We ran HSE06 on r2SCAN geometries on an O atom (bonded to 3 In and 1 Zn; 3.27 Å from the defect) at interstitial H (charge -1; as H on metal; nearest metals Zn at 1.7 Å, In at 2.0 Å, In at 3.0 Å, Zn at 3.1 Å and In at 3.5 Å) in amorphous InGaZnO_x (In/Ga/Zn molar ratio 5/1/3) (remark: such values missed their lab check; a learned potential made the glass; usually not the lowest form at this charge) and found that its ¹⁷O quadrupolar coupling constant C_Q is 3.67 MHz.

We ran HSE06 on r2SCAN geometries on an O atom (bonded to 4 In at 2.05 to 2.34 Å) in a-In2O3 (non-defective cell, melt-quench realization 1) (remark: such values missed their lab check; a learned potential made the glass; the sign means little, as η is near 1) and found that its ¹⁷O quadrupolar coupling constant C_Q is 3.35 MHz.

When an O atom (bonded to 1 In and 2 Ga; 2.99 Å from the defect) at an O vacancy (charge 0; the missing O was bonded to 1 In and 2 Ga; nearest metals Ga at 1.6 Å, In at 1.7 Å, Ga at 2.5 Å, Zn at 3.0 Å and Ga at 3.5 Å) in amorphous InGaZnO4 with a low mass density of 5.53 g cm⁻³ is calculated with r2SCAN meta-GGA (remark: such values missed their lab check; a learned potential made the glass), the ¹⁷O quadrupolar coupling constant C_Q is 3.72 MHz and the EFG asymmetry parameter η is 0.65.

When an O atom (bonded to 3 Ga; 3.17 Å from the defect) at an O vacancy (charge 0; the missing O was bonded to 1 In, 1 Ga and 1 Zn; nearest metals Ga at 1.4 Å, Zn at 2.0 Å, In at 2.0 Å, In at 3.3 Å and Zn at 3.4 Å) in amorphous InGaZnO_x (In/Ga/Zn molar ratio 2/3/1) is calculated with HSE06 on r2SCAN geometries (remark: such values missed their lab check; a learned potential made the glass), the ¹⁷O quadrupolar coupling constant C_Q is 5.27 MHz.

We ran r2SCAN meta-GGA on an O atom (bonded to 1 In and 3 Zn at 1.95 to 2.09 Å) in amorphous In-Ga-Zn oxide (In:Ga:Zn = 1:1:4) (defect-free, quenched sample 3) (remark: such values missed their lab check; a learned potential made the glass) and found that its ¹⁷O quadrupolar coupling constant C_Q is 4.36 MHz and its EFG asymmetry parameter η is 0.64.

When an O atom (bonded to 3 In and 1 Zn at 1.98 to 2.27 Å) in amorphous In-Ga-Zn oxide (In:Ga:Zn = 1:2:1) (defect-free, quenched sample 1) is calculated with LAK on r2SCAN geometries (remark: such values missed their lab check; a learned potential made the glass), the ¹⁷O quadrupolar coupling constant C_Q is -1.42 MHz.

When an O atom (bonded to 1 In and 2 Ga; 3.58 Å from the defect) at an O vacancy holding one H (charge -1; as H on metal; the missing O was bonded to 3 In; nearest metals In at 1.7 Å, In at 1.9 Å, In at 2.4 Å, Ga at 3.4 Å and In at 3.4 Å) in amorphous In-Ga oxide (In:Ga = 1:1) is calculated with r2SCAN meta-GGA (remark: such values missed their lab check; a learned potential made the glass; metals trap two of the electrons, and in HSE06 such forms are almost never as stable as charge +1), the ¹⁷O quadrupolar coupling constant C_Q is -4.41 MHz and the EFG asymmetry parameter η is 0.82.

We ran r2SCAN meta-GGA on an O atom (bonded to 1 In, 1 Ga and 2 Zn; 3.17 Å from the defect) at interstitial H (charge +1; as a hydroxyl; nearest metals Ga at 2.5 Å, Zn at 2.6 Å, In at 2.7 Å, Zn at 2.8 Å and In at 3.0 Å) in amorphous InGaZnO_x (In/Ga/Zn molar ratio 2/1/1) (remark: such values missed their lab check; a learned potential made the glass; includes a lasting rearrangement of the glass; the sign means little, as η is near 1) and found that its ¹⁷O quadrupolar coupling constant C_Q is -3.07 MHz and its EFG asymmetry parameter η is 0.94.

When an O atom (bonded to 3 In and 1 Ga; 3.96 Å from the defect) at interstitial H (charge -1; as a hydroxyl; nearest metals Zn at 2.5 Å, In at 2.6 Å, In at 2.6 Å, Zn at 2.9 Å and Ga at 3.0 Å) in amorphous InGaZnO_x (In/Ga/Zn molar ratio 2/2/1) is calculated with HSE06 on r2SCAN geometries (remark: such values missed their lab check; a learned potential made the glass; metals trap two of the electrons, and in HSE06 such forms are almost never as stable as charge +1; includes a lasting rearrangement of the glass), the ¹⁷O quadrupolar coupling constant C_Q is 2.73 MHz.

We ran r2SCAN meta-GGA on an O atom (bonded to 2 In and 2 Zn; 3.92 Å from the defect) at an O vacancy holding one H (charge -1; as H on metal; the missing O was bonded to 1 In and 3 Zn; nearest metals Zn at 1.5 Å, Zn at 2.0 Å, Zn at 2.1 Å, In at 2.1 Å and In at 3.5 Å) in amorphous In-Zn oxide (In:Zn = 1:3) (remark: such values missed their lab check; a learned potential made the glass; it may ionize in a larger cell; metals trap two of the electrons, and in HSE06 such forms are almost never as stable as charge +1; the sign means little, as η is near 1) and found that its ¹⁷O quadrupolar coupling constant C_Q is 2.54 MHz and its EFG asymmetry parameter η is 0.97.

We ran HSE06 on r2SCAN geometries on an O atom (bonded to 2 In and 1 Zn; 3.61 Å from the defect) at an O vacancy holding two H (charge 0; as two H on metals; the missing O was bonded to 4 In; nearest metals In at 2.1 Å, In at 2.2 Å, In at 2.7 Å, In at 3.0 Å and In at 3.5 Å) in amorphous In-Zn mixed oxide with a molar In-to-Zn ratio of 2:1 (remark: such values missed their lab check; a learned potential made the glass; the structure isn't a minimum in HSE06) and found that its ¹⁷O quadrupolar coupling constant C_Q is 5.40 MHz.

When an O atom (bonded to 3 Ga; 3.46 Å from the defect) at an O vacancy (charge +2; the missing O was bonded to 2 Ga; nearest metals Ga at 2.4 Å, Ga at 2.7 Å, Ga at 3.0 Å, Ga at 3.3 Å and Ga at 3.5 Å) in a-Ga2O3 is calculated with LAK on r2SCAN geometries (remark: such values missed their lab check; a learned potential made the glass), the ¹⁷O quadrupolar coupling constant C_Q is 4.18 MHz.

We ran LAK on r2SCAN geometries on an O atom (bonded to 3 Ga; 2.73 Å from the defect) at interstitial H (charge -1; as H on metal; nearest metals Ga at 1.6 Å, Ga at 1.7 Å, Ga at 2.9 Å, Ga at 3.1 Å and Ga at 3.2 Å) in amorphous In-Ga-Zn oxide (In:Ga:Zn = 1:4:1) (remark: such values missed their lab check; a learned potential made the glass; usually not the lowest form at this charge) and found that its ¹⁷O quadrupolar coupling constant C_Q is 4.20 MHz.

We ran HSE06 on r2SCAN geometries on an O atom (bonded to 1 In, 1 Ga and 2 Zn; 3.11 Å from the defect) at an O vacancy holding one H (charge -1; as H on metal; the missing O was bonded to 2 In and 2 Zn; nearest metals Zn at 2.0 Å, In at 2.1 Å, In at 2.3 Å, Zn at 2.4 Å and Ga at 2.7 Å) in amorphous InGaZnO_x (In/Ga/Zn molar ratio 2/1/2) (remark: such values missed their lab check; a learned potential made the glass; it may ionize in a larger cell; metals trap two of the electrons, and in HSE06 such forms are almost never as stable as charge +1) and found that its ¹⁷O quadrupolar coupling constant C_Q is 2.05 MHz.

We ran r2SCAN meta-GGA on an O atom (bonded to 2 In and 2 Zn at 1.92 to 2.13 Å) in amorphous In-Zn mixed oxide with a molar In-to-Zn ratio of 1:1 (non-defective cell, melt-quench realization 2) (remark: such values missed their lab check; a learned potential made the glass) and found that its ¹⁷O quadrupolar coupling constant C_Q is 1.47 MHz and its EFG asymmetry parameter η is 0.54.

We ran r2SCAN with semicore states on an O atom (bonded to 4 In at 2.13 to 2.33 Å) in amorphous InGaZnO_x (In/Ga/Zn molar ratio 4/1/1) (non-defective cell, melt-quench realization 4) (remark: such values missed their lab check; a learned potential made the glass) and found that its ¹⁷O quadrupolar coupling constant C_Q is 2.10 MHz.

When an O atom (bonded to 2 In, 1 Ga and 1 Zn at 1.86 to 2.34 Å) in amorphous InGaZnO_x (In/Ga/Zn molar ratio 5/1/6) (non-defective cell, melt-quench realization 4) is calculated with r2SCAN with semicore states (remark: such values missed their lab check; a learned potential made the glass), the ¹⁷O quadrupolar coupling constant C_Q is -3.08 MHz.

We ran LAK on r2SCAN geometries on an O atom (bonded to 2 In and 2 Zn; 3.97 Å from the defect) at an O vacancy holding one H (charge -1; as H on metal; the missing O was bonded to 1 In and 3 Zn; nearest metals In at 1.9 Å, Zn at 1.9 Å, Zn at 2.3 Å, Zn at 2.4 Å and Zn at 3.6 Å) in amorphous In-Zn oxide (In:Zn = 1:2) (remark: such values missed their lab check; a learned potential made the glass; it may ionize in a larger cell; metals trap two of the electrons, and in HSE06 such forms are almost never as stable as charge +1) and found that its ¹⁷O quadrupolar coupling constant C_Q is 3.57 MHz.

When an O atom (bonded to 2 Ga and 1 Zn; 3.90 Å from the defect) at interstitial H (charge +1; as a hydroxyl; nearest metals Zn at 2.4 Å, Zn at 2.5 Å, Ga at 2.6 Å, Zn at 2.7 Å and In at 2.7 Å) in amorphous InGaZnO_x (In/Ga/Zn molar ratio 1/3/2) is calculated with HSE06 on r2SCAN geometries (remark: such values missed their lab check; a learned potential made the glass), the ¹⁷O quadrupolar coupling constant C_Q is 5.44 MHz.

When an O atom (bonded to 2 Ga and 1 Zn at 1.84 to 1.96 Å) in amorphous Ga-Zn mixed oxide with a molar Ga-to-Zn ratio of 5:1 (non-defective cell, melt-quench realization 2) is calculated with HSE06 on r2SCAN geometries (remark: such values missed their lab check; a learned potential made the glass), the ¹⁷O quadrupolar coupling constant C_Q is 5.22 MHz.

When an O atom (bonded to 2 In and 1 Zn; 3.08 Å from the defect) at interstitial H (charge -1; as H on metal; nearest metals In at 1.7 Å, Ga at 1.9 Å, Zn at 2.9 Å, Ga at 3.0 Å and Ga at 3.2 Å) in amorphous In-Ga-Zn oxide (In:Ga:Zn = 3:1:2) is calculated with HSE06 on r2SCAN geometries (remark: such values missed their lab check; a learned potential made the glass; usually not the lowest form at this charge), the ¹⁷O quadrupolar coupling constant C_Q is 4.53 MHz.

When an O atom (bonded to 5 In; 3.91 Å from the defect) at an O vacancy (charge +2; the missing O was bonded to 3 In; nearest metals In at 2.0 Å, In at 2.3 Å, In at 2.7 Å, In at 3.2 Å and In at 3.3 Å) in amorphous In-Zn oxide (In:Zn = 5:1) is calculated with r2SCAN meta-GGA (remark: such values missed their lab check; a learned potential made the glass), the ¹⁷O quadrupolar coupling constant C_Q is 2.63 MHz and the EFG asymmetry parameter η is 0.17.

We ran HSE06 on r2SCAN geometries on an O atom (bonded to 1 In, 1 Ga and 2 Zn at 1.87 to 2.22 Å) in amorphous InGaZnO_x (In/Ga/Zn molar ratio 1/3/6) (non-defective cell, melt-quench realization 4) (remark: such values missed their lab check; a learned potential made the glass) and found that its ¹⁷O quadrupolar coupling constant C_Q is 2.17 MHz.

We ran r2SCAN meta-GGA on an O atom (bonded to 4 In; 3.11 Å from the defect) at an O vacancy holding one H (charge +1; as H on metal; the missing O was bonded to 4 In; nearest metals In at 2.1 Å, In at 2.2 Å, In at 2.3 Å, In at 2.6 Å and In at 3.5 Å) in amorphous InGaZnO_x (In/Ga/Zn molar ratio 10/1/1) (remark: such values missed their lab check; a learned potential made the glass) and found that its ¹⁷O quadrupolar coupling constant C_Q is -2.47 MHz and its EFG asymmetry parameter η is 0.67.